Calculated properties

The P(N) defect in beta-silicon nitride (6h N site, charge +1, 1 unpaired electron, no free-carrier scattering, 1e20 defects/cm³, averaged over directions) was studied in PBEsol (partly with r2SCAN force constants) + T-matrix and Boltzmann transport (remark: the same calculation in r2SCAN missed its lab check on dopants that give free carriers; the defect's scattering is probably a little low; leaves out scattering by the defect's spin or reorientation; this method makes the pure crystal's conductivity far too high; a defect's relative effect may be much too large; rough, as an atom is too loosely held to be harmonic), where its reduction of the lattice thermal conductivity at 300 K equals 61 %.
Within HSE06, the nitrogen-on-oxygen substitutional defect in amorphous indium-gallium-zinc oxide (In:Ga:Zn molar ratio of 2:1:2) (mean across sites) (remark: a learned potential made the glass; not checked against measurements, and a related check on crystals missed; a single hole may be bound too weakly) is found to have a transition level below conduction band (+1/0) of 0.58 eV, a transition level below conduction band (0/-1) of 0.77 eV, a transition level above valence band (+1/0) of 1.73 eV and a transition level above valence band (0/-1) of 1.54 eV.
F trapped at a vacancy of N in Ta2N (P-31m) (the lowest of the inequivalent N sites, F next to 4 Ta and 2 N) was studied in PBEsol on rescaled r2SCAN geometries (remark: not checked against measurements; includes the vacancy's move to another kind of site), where its binding energy of interstitial F to the vacancy (positive if they attract, without zero-point energy) equals 0.79 eV and its binding energy of interstitial F to the vacancy (positive if they attract, with zero-point energy from r2SCAN) equals 0.79 eV.
Within RPBE-D3//r2SCAN+rVV10, XeF2 adsorbed on bare Cu2O(111) (coverage 0.81 per nm², reacted: split into Xe (on Cu) and 2 × F (on Cu), 2 Xe-F bonds opened) (remark: not checked against measurements; the gap nearly closes, so it's sensitive to the cell and method; distant slab atoms move, so it may depend on the cell's size; the surface is metastable, as it has a lower form) is found to have a reactive adsorption energy from the gas (negative if exothermic) of -4.55 eV.
The reaction SiH2* → SiH* + H* (decomposition of an adsorbed fragment; the group's H moves to a surface Si atom that is bonded to its site) bridging neighbouring atoms of two dimers in one row (Si and Si) on otherwise bare Si(001)-2×1 with one C atom in the nearest like top site that isn't bonded to the site (2.36 nm² slab cell) was studied in r2SCAN+rVV10 (remark: a state with two lone dangling bonds may have a lower, spin-polarized form), where its zero-point correction to the reaction energy equals -0.01 eV.
Within harmonic transition-state theory on RPBE//rev-vdW-DF2, the reaction IrCp(CO)2* + O* → Ir(cyclo[CCHCHCHCH])(CO)2* + OH* on Ir(111) is found to have a log10 of the forward rate constant in s⁻¹ (200 °C, per site at unit coverages) of 1.9, a log10 of the forward rate constant in s⁻¹ (300 °C, per site at unit coverages) of 4.0, a log10 of the forward rate constant in s⁻¹ (400 °C, per site at unit coverages) of 5.5 and a log10 of the backward rate constant in s⁻¹ (300 °C, per site at unit coverages) of 2.4.
An O atom (bonded to 3 In and 1 Zn; 3.63 Å from the defect) at interstitial H (charge -1; as a hydroxyl; nearest metals In at 2.5 Å, In at 2.8 Å, In at 2.8 Å, Ga at 2.8 Å and Zn at 2.9 Å) in amorphous mixed oxide of indium, gallium and zinc in the atomic proportions 10:1:1 was studied in r²SCAN (remark: not checked against measurements; a learned potential made the glass; it may ionize in a larger cell; metals trap two of the electrons, and in HSE06 such forms are almost never as stable as charge +1; includes a lasting rearrangement of the glass; without the cell's charged background, about 0.2 eV higher per unit of positive charge; with the core hole its sign may differ), where its initial-state O 1s binding-energy shift (relative to its element's mean in the defect-free film) equals 0.06 eV and its initial-state O 1s binding-energy shift (relative to the same atom without the defect) equals 0.03 eV.
zinc-blende Al₀.₇₅Sc₀.₂₅N co-doped with 2.08% Zn on the cation sublattice and 2.08% O on the anion sublattice (zero external stress, random alloy modelled by one Al₃₅Sc₁₂ZnN₄₇O SQS) was studied in r²SCAN (remark: not checked against measurements), where its lattice constant a equals 4.499 Å.
Within r²SCAN, an O atom (bonded to 2 In, 1 Ga and 1 Zn at 1.94 to 2.38 Å) in amorphous In-Ga-Zn oxide (In:Ga:Zn = 4:2:3) (defect-free, quenched sample 4) (remark: such values missed their lab check; a learned potential made the glass) is found to have a quadrupole coupling C_Q of ¹⁷O of 3.25 MHz and a field-gradient asymmetry η of 0.28.
The reaction Si-O + HBr → Si-Br + H-O of one molecule with one Si-O bond in organosilicate glass (SiCOH) with CH2 as a quarter of its bridges (modelled as Si32C16O48H32) (at one 1.62 Å bond picked as typical, with the attacked Si bonded to 4 O, and the leaving O to 2 Si at an angle of 136° to the bond) was studied in transition-state theory on r2SCAN+rVV10 (remark: not checked against measurements; the glass is a bond-switching model; the attacked bond doesn't fully break; no tunnelling or back reaction), where its log10 of the prefactor in s⁻¹ (including the zero-point term, 900 °C) equals 12.4.
Within scalar-relativistic ωB97M-V, a free pair of neutral fluorine and iron atoms (lowest-energy state found, with respect to the isolated atoms) (remark: not checked against measurements) is found to have an interaction energy (0.9 Å apart) of 48.80 eV, an interaction energy (1 Å apart) of 28.70 eV, an interaction energy (1.1 Å apart) of 15.10 eV, an interaction energy (1.2 Å apart) of 6.511 eV, an interaction energy (1.3 Å apart) of 1.341 eV and an interaction energy (1.4 Å apart) of -1.674 eV.
Within r2SCAN+rVV10, the etch step (*Si)3Si• + SF4(g) → (*Si)3SiF + SF3(g) (the dangling bond taking F from SF4) on Si(111) terminated with one F per outermost Si atom (lateral cell area of 1.15 nm²) (remark: this method missed its lab check on barriers; semilocal DFT tends to lower or remove radicals' barriers) is found to have an activation barrier (from the adsorbed state) of 0.15 eV, a transition-state energy (relative to the separated reactants) of -0.21 eV, a reverse barrier (from the adsorbed products) of 1.55 eV and an overall barrier (largest rise from any state to a later one, desorption included) of 0.16 eV.